Crystal & Symmetry & Case & Method & Nearest-neighbour K–Si distance, charge state +1 [Å] & Displacement of K from the lattice site in charge state +1 [Å] & Nearest-neighbour K–Si distance, charge state 0 [Å] & Displacement of K from the lattice site in charge state 0 [Å] & Nearest-neighbour K–Ge distance, charge state -2 [Å] & Displacement of K from the lattice site in charge state -2 [Å] \\
\hline
GeSi$_{3}$ & P$\bar{4}$m2, No. 115 & potassium dopant on a silicon site, ordered alloy, Wyckoff position 2g with 2 Si and 2 Ge neighbors at an average distance of 2.38 Å & DD-RSH-CAM & 2.94 & 1.06 & 3.00 & 1.14 & 3.09 & 1.12 \\